According to r2SCAN+rVV10, As14Sr3 (P21/c) has an electron effective mass at 9° from [10−1] of 0.39 m_0, an electron effective mass at 27° from [101] of 0.87 m_0 and a b-axis electron effective mass of 1.6 m_0. According to r2SCAN, α-cristobalite O2Si has a linear pressure coefficient of Eg of 136 meV/GPa, a calculated band gap volume deformation potential of -2.05 eV, a calculated rate of change of the minimum vertical gap with the natural logarithm of volume of -2.05 eV and a bulk modulus of elasticity of 15.1 GPa. In the lab, it shows a bulk modulus of 16.4 GPa (α-cristobalite, 298 K, adiabatic, Voigt-Reuss-Hill average). At the r2SCAN level, K2PtRh2O6 (C2/m) shows an average volume per atom of 13.7 Å3/atom. At the r2SCAN level, La2Ni3Si6 (Cmmm) shows a per-atom electron population of the occupied La(5d) states of 2.4, a centroid of the occupied La 5d PDOS (EF = 0) of -2.91 eV, a per-atom electron population of the occupied La(4f) states of 0.2, a centroid of the occupied La 4f PDOS (EF = 0) of -1.99 eV, a per-atom electron population of the occupied Ni(3d) states of 8.9 and a centroid of the occupied Ni 3d PDOS (EF = 0) of -2.52 eV. At the r2SCAN level, Ca4MnN8Nb3 (R-3m) shows a magnetization of 0.27 T and a spin polarization ratio at the Fermi level of 43 %. According to r2SCAN, TiFe2Pt8 (C2/m) has a magnetization M of 0.71 μ_B/atom. According to r2SCAN+rVV10, BaPdBi2 (Cmcm) has a modulus of the palladium nuclear quadrupole coupling e²Qq/h of 29.5 MHz and a Pd NQR frequency ν_NQR (highest line) of 8.83 MHz. According to r2SCAN+rVV10, Br6KTcTl (P-31c) has a technetium electric field gradient (Vzz) of 0.025 ×10²¹ V/m², an EFG asymmetry parameter η at the Tc site of 0.00, a modulus of the technetium nuclear quadrupole coupling e²Qq/h of 0.077 MHz, a Tc NQR frequency ν_NQR (highest line) of 0.013 MHz, a bromine electric field gradient (Vzz) of 33.8 ×10²¹ V/m² and an EFG asymmetry parameter η at the Br site of 0.17. According to r2SCAN, Al8EuFe4 (I4/mmm) has a smallest iron–iron separation d_min of 2.51 angstrom, a NN Fe–Al separation of 2.54 angstrom and a NN Eu–Al separation of 3.01 angstrom. According to r2SCAN+U, CoFLiO4P (P-1) has an effective mass of holes at an angle of 11° to [11−1] of 1.8 m_0, an effective mass of holes at an angle of 20° to [1−10] of 6.4 m_0 and an effective mass of holes at an angle of 17° to [111] of 34 m_0. At the r2SCAN level, Nb6TaW3 (P21/m) shows a plasma energy of 5.91 eV, an rms Fermi velocity ⟨v_F²⟩^(1/2) of 4.92 ×10⁵ m/s, a ρ·λ of 7.62 ×10⁻¹⁶ Ω m², a minimum plasma energy ħω_p of 5.75 eV, an ωp,max of 6.03 eV and a best-axis ρλ of 7.24 ×10⁻¹⁶ Ω m². According to r2SCAN+rVV10, C10H14N2O2S (P-1) has an elastic constant C45 of 1.8 GPa, an elastic constant C46 of 0.1 GPa and an elastic constant C56 of 0.1 GPa.